* orthorhombic La3InO6 (space group Cmc21, No. 36): r2SCAN meta-GGA ΔHf -3.21 eV per atom